DFT results

Ni2In-type Zr₂Al / r2SCAN / ΔH_f: -0.40 eV per atom
Ru₃As₂ (P-3m1, #164) / LDA / ΔH_f: -0.08 eV per atom
CuAl2-type dimolybdenum boride / WC / DOS near E_F (about ±0.4 eV): 0.655 states/eV per atom
SrCaIr₂O₆ (C2/m, #12), 2 + 2 superlattice / PBEsol (remark: doubtful) / ΔH_f: -1.75 eV per atom
TaNbMn₂Ni₄ (P4/mmm, #123), 1 + 1 superlattice / PBEsol / reflectivity at 589 nm: 60.43 % / refractive index n (λ = 589 nm): 4.196 / 589 nm extinction coefficient: 3.926 / refractive index n (λ = 193 nm): 0.983 / 193 nm extinction coefficient: 2.431
Ti₄ZnRh (P4/mmm, #123), 1 + 1 superlattice / r2SCAN / density ρ: 6.352 g cm⁻³ / average nearest-neighbour interatomic distance: 2.709 Å / a-axis length: 3.053 Å / cell length c: 10.09 Å / average distance between Rh and its 8 nearest neighbours: 2.682 Å / average distance between Zn and its 8 nearest neighbours: 2.737 Å
silicon(IV) sulfide, atomically thin sheet, two layers, parallel, S over S / r²SCAN+D4 / ionisation energy: 6.71 eV
CaRu₂Ni₃ (P6/mmm, #191) / LDA / DOS near E_F (about ±0.4 eV): 1.643 states/eV per atom / near-E_F spin polarization: -12.33 % / largest local magnetic moment (spin contribution): 0.320 Bohr magnetons
SrLiP (P-6m2, #187) / PET-OMat-S (machine-learned potential) / Hill shear modulus: 27.64 GPa / Hill-averaged Young's modulus: 67.81 GPa / stiffness matrix element C11: 94.03 GPa / stiffness matrix element C12: 26.99 GPa / stiffness matrix element C13: 11.21 GPa / stiffness matrix element C33: 87.42 GPa
Ni2CuAuSn8 (P4/mmm), 2 + 2 superlattice / MACE-MPA-0 (machine-learned potential) / ΔH_f: -0.10 eV per atom
KNaPo (P4/nmm, #129) / r2SCAN / volume per atom: 37.4 Å³/atom
PuGaSn (P6/mmm, #191), 1 + 1 superlattice / r2SCAN / theoretical electronic band gap: 0.00 eV
Zr₈Co₂IrPt (P422, #89), 1 + 1 superlattice / r2SCAN / ΔH_f: -0.48 eV per atom
Ta₂AsP (Cm, #8) / AM05 / volume per atom: 16.2 Å³/atom
L10 VRh / PBEsol+DMFT / largest paramagnetic-state d-shell local moment at long times: 0.352 Bohr magnetons / maximum instantaneous local moment of a d shell: 1.910 Bohr magnetons / quasi-particle mass in units of the bare band mass: 1.347
NbVFe (P4/mmm, #123), 1 + 1 superlattice / r2SCAN (remark: doubtful) / DOS near E_F (about ±0.4 eV): 0.626 states/eV per atom / near-E_F spin polarization: 5.78 % / Hill shear modulus: 76.99 GPa / Hill-averaged Young's modulus: 198.9 GPa / largest local magnetic moment (spin contribution): 2.509 Bohr magnetons / atomic orbital magnetic moment (most magnetic element): 0.034 Bohr magnetons